| crystal | case | theory | remark | result |
|---|---|---|---|---|
| the reaction SiFCH3* → CH3* + SiF* on Ir(111) | - | rev-vdW-DF2 | not checked against measurements | reaction energy relative to isolated adsorbed species, without coadsorbate interactions -0.16 eV |
| bare Mo(110) | reaction [C5H13O2Si]* + Mo(NtBu)2(NMe2)2 → NMe2* + [C5H13O2Si]Mo(NtBu)2(NMe2)* (Mo(NtBu)2(NMe2)2 = bis(tert-butylimido)bis(dimethylamido)molybdenum) at a full inhibitor layer of trimethoxy(propyl)silane (bound by Si(nPr)(OMe)3 → SiC5H13O2* + CH2O* + ½ H2; 2.0 per nm²), 1.54 nm² cell | rev-vdW-DF2//r²SCAN+rVV10 | not checked against measurements | reaction energy to the adsorbed products, relative to the separated reactants 1.57 eV |
| TiNBr* dissociation into TiBr* and N* on the N/Ti-terminated TiN(100) surface | - | RPBE//rev-vdW-DF2 | this method puts whole depositions too far uphill | reaction energy relative to isolated adsorbed species, without coadsorbate interactions 3.11 eV |
| the reaction CH2C(CH)C(CH2)O* + O* → CH2C(C)C(CH2)O* + OH* on Ru(10-11) | - | RPBE//rev-vdW-DF2 | not checked against measurements | reaction energy relative to isolated adsorbed species, without coadsorbate interactions 0.28 eV |
| conversion of adsorbed Al(CH₃)₃ and adsorbed TiCl₄ into adsorbed Al(CH₃)₃Cl and adsorbed TiCl₃ on Al-terminated Al₃Ti(110) | - | rev-vdW-DF2 | this method puts whole depositions too far uphill | reaction energy relative to isolated adsorbed species, without coadsorbate interactions 0.67 eV |
| the reaction Mo((CH3)3CN)2(N(CH3)2)* → Mo((CH3)3CN)2* + N(CH3)2* on Si-terminated tetragonal MoSi2(112) | - | rev-vdW-DF2 | this method puts whole depositions too far uphill | reaction energy relative to isolated adsorbed species, without coadsorbate interactions -0.67 eV |
| the reaction C2H4* → 2 CH2* on Si-terminated TaSi2(10-12) | - | rev-vdW-DF2 | not checked against measurements; the surface itself rearranges | reaction energy relative to isolated adsorbed species, without coadsorbate interactions -0.24 eV |
| amorphous SiO₂ dried to 1.4 free OH per nm², with strained Si atoms exposed | reaction SiH3Cl → SiH3* + Cl*, 1.45 nm² surface unit cell | rev-vdW-DF2//r²SCAN+rVV10 | not checked against measurements; one patch of a glass that a learned potential made; the slab has a lower form | reaction energy to the adsorbed products, relative to the separated reactants -2.69 eV |
| clean (110) facet of W | reaction MoOCl4 → MoOCl3* + Cl* at a full inhibitor layer of trimethoxy(propyl)silane (bound by Si(nPr)(OMe)3 → SiC5H13O2* + CH2O* + ½ H2; 2.0 per nm²), less one molecule per cell,, 1.48 nm² surface unit cell | optB88-vdW//r²SCAN+rVV10 | not checked against measurements; other bonds change too; the reference layer relaxed to a lower form | reaction energy to the adsorbed products, relative to the separated reactants -6.30 eV |
| Cu₂O(100) with 5.6 bridging OH per 100 Å² (model for the native oxide on copper) | reaction O-H* + HfCl4 → O-HfCl3* + HCl, 1.43 nm² surface unit cell | rev-vdW-DF2//r²SCAN+rVV10 | not checked against measurements | reaction energy to the adsorbed products, relative to the separated reactants -0.54 eV; net reaction energy with reactants and products at infinite separation -0.58 eV; by-product desorption energy -0.05 eV |
| (2×1) reconstruction of clean Si(001) | reaction SnCl2(g) → SnCl2* (addition to dangling bonds; the Sn atom bridges the two sites) at neighbouring atoms of two dimers in one row (bare Si and bare Si), 2.36 nm² surface cell | rev-vdW-DF2//r²SCAN+rVV10 | not checked against measurements; other bonds change too | ΔE from reactants at infinite separation to product -2.06 eV |
| the reaction Co(Me-amd)* → Co* + Me-amd* on Si-terminated CoSi2(111) | Me-amd: N,N'-dimethylacetamidinate | rev-vdW-DF2 | this method puts whole depositions too far uphill | reaction energy relative to isolated adsorbed species, without coadsorbate interactions 0.31 eV |
| the reaction Al(Cp)* → Al* + (Cp)* on Al-terminated RuAl(100) | - | RPBE//rev-vdW-DF2 | this method puts whole depositions too far uphill | reaction energy relative to isolated adsorbed species, without coadsorbate interactions -0.09 eV |
| decomposition of adsorbed Ti(CH₃C(CH₂)CH₃)I3 to adsorbed TiI₃ and CH₃C(CH₂)CH₃ on the aluminum-terminated (110) surface of γ-TiAl | - | rev-vdW-DF2 | this method puts whole depositions too far uphill | reaction energy relative to isolated adsorbed species, without coadsorbate interactions -0.28 eV |
| a-SiCN:H with 39 at.% H (modeled as Si₃₆N₂₂C₂₈H₅₄) | reaction Si-C + HF → Si-F + H-C of one molecule with one Si-C bond, site-averaged over 3 representative bonds | rev-vdW-DF2 on r²SCAN+rVV10 geometries | the same calculation in r2SCAN+rVV10 missed its lab check on reaction energies; the glass is a bond-switching model | energy of reaction from the separated gas molecule and glass, negative when energetically favored -0.16 eV |
| a-Ta₂O₅ with a surface OH coverage of 4.7 per nm² | reaction O-H* + HfCpCl3 → O-Hf(C5H5)Cl2* + HCl (HfCpCl3 = trichloro(cyclopentadienyl)hafnium), 1.27 nm² surface unit cell | optB88-vdW//r²SCAN+rVV10 | not checked against measurements; one patch of a glass that a learned potential made; other bonds change too; the slab has a lower form | reaction energy to the adsorbed products, relative to the separated reactants -1.46 eV; net reaction energy with reactants and products at infinite separation -0.91 eV; by-product desorption energy 0.54 eV |
| bare C54-TiSi2(001) | reaction RuCpEt(CO)2 → Ru(C5H5)Et(CO)* + CO* (RuCpEt(CO)2 = dicarbonyl(cyclopentadienyl)(ethyl)ruthenium), 1.57 nm² cell | rev-vdW-DF2//r²SCAN+rVV10 | not checked against measurements; other bonds change too; the slab has a lower form | reaction energy to the adsorbed products, relative to the separated reactants -2.58 eV |
| the reaction Rh(acac)(cod)* → Rh(cod)* + acac* on Rh(111) | acac: acetylacetonate, cod: 1,5-cyclooctadiene | r²SCAN+rVV10//rev-vdW-DF2 | this method puts whole depositions too far uphill; the slab's lower magnetic state isn't used | reaction energy relative to isolated adsorbed species, without coadsorbate interactions 0.12 eV |
| bond scission of adsorbed CH₃NCH(O)O that gives CH₃NCHO* and O* on copper (111) | - | RPBE//rev-vdW-DF2 | not checked against measurements | reaction energy relative to isolated adsorbed species, without coadsorbate interactions -1.41 eV |
| clean Si(001)-(2×1) with one Ge atom in the nearest equivalent top-layer site not bonded to the reaction site | reaction PH3(g) → PH2* + H* (dissociative adsorption) at the two atoms of one dimer (bare Si and bare Si), surface cell area 2.36 nm² | RPBE//r²SCAN+rVV10 | not checked against measurements | overall reaction energy, from the separated reactants to the product -1.72 eV |
| surface decomposition of SiF₂* to SiF* + F* on the Si termination of tetragonal-phase WSi₂(112) | - | rev-vdW-DF2 | not checked against measurements; the surface itself rearranges | reaction energy relative to isolated adsorbed species, without coadsorbate interactions -0.10 eV |
| a-Al₂O₃ with a surface OH coverage of 7.2 per nm² | reaction [C3H7O]* + MoO2Cl2 → Cl* + [C3H7O]MoO2Cl at a full inhibitor layer of isopropanol (bound by iPrOH + OH* → C3H7O* + H2O; 3.6 per nm²), 1.11 nm² surface unit cell | optB88-vdW//r²SCAN+rVV10 | not checked against measurements; one patch of a glass that a learned potential made; the slab has a lower form | net reaction energy with reactants and products at infinite separation 0.50 eV |
| amorphous Si3N4 with 4.3 NH2 and 4.3 NH per nm² | reaction [C2H3O2]* + HfCp(NMe2)3 → NMe2* + [C2H3O2]Hf(C5H5)(NMe2)2 (HfCp(NMe2)3 = (cyclopentadienyl)tris(dimethylamido)hafnium) at a full inhibitor layer of acetic acid (bound by AcOH + NH2* → C2H3O2* + NH3; 4.3 per nm²), less one molecule per cell,, 1.16 nm² cell | HSE06-D3(BJ)//r²SCAN+rVV10 | not checked against measurements; its edge-sharing tetrahedra may be unusually reactive; one patch of a glass that a learned potential made; the slab has a lower form | reaction energy to the adsorbed products, relative to the separated reactants -0.86 eV |
| ScI* + H* → Sc* + HI* on Al₃Sc(111) (mixed Al/Sc termination) | - | rev-vdW-DF2 | this method puts whole depositions too far uphill | reaction energy relative to isolated adsorbed species, without coadsorbate interactions 2.66 eV |